Simulation summary

Sn12CaCs10 (I-43m); r²SCAN; calculated least direct gap with spin-orbit coupling 1.29 eV
Ba2(PO4)I (P21/c); r²SCAN; calculated least direct gap with spin-orbit coupling 4.78 eV
LiHgSeI (Pmma); r2SCAN+rVV10; calculated least direct gap with spin-orbit coupling 2.37 eV
ScI2Br (Immm); r2SCAN+rVV10; calculated least direct gap with spin-orbit coupling 1.89 eV
SbP5O15 (P21/m); r2SCAN+rVV10; calculated least direct gap with spin-orbit coupling 1.67 eV
Tl2BiAuCl6 (P1); r2SCAN+rVV10; calculated least direct gap with spin-orbit coupling 2.33 eV
Mo2RuTe4 (P1); r2SCAN+rVV10; calculated least direct gap with spin-orbit coupling 0.31 eV
In2Pt2TiHfLi2 (P-4m2); r²SCAN; calculated least direct gap with spin-orbit coupling 1.26 eV
Ag2BaSiTe2S2 (C2); r2SCAN+rVV10; calculated least direct gap with spin-orbit coupling 0.72 eV
Pb2HgF6 (Immm); r²SCAN; calculated least direct gap with spin-orbit coupling 3.32 eV
BeOsSi (I4mm); r²SCAN; calculated least direct gap with spin-orbit coupling 1.56 eV
Ir2NbScSb2 (Pmn21); r²SCAN; calculated least direct gap with spin-orbit coupling 0.93 eV
HgSb2Se2Cl2 (C2/m); r2SCAN+rVV10; calculated least direct gap with spin-orbit coupling 0.90 eV
RaPaO2N (P4/mmm); r²SCAN; calculated least direct gap with spin-orbit coupling 2.10 eV
NaTiSbO5 (C2/c); r²SCAN; calculated least direct gap with spin-orbit coupling 3.34 eV
TaMgBiO5 (Pbca); r²SCAN; calculated least direct gap with spin-orbit coupling 3.34 eV